DFT results

A K interstitial defect in As2Se3 (C2/m, monoclinic) was studied in r2SCAN+rVV10 (remark: this charge state isn't settled), where its nearest-neighbour distance dNN of K (neighbour: Se), charge +1 equals 2.91 Å.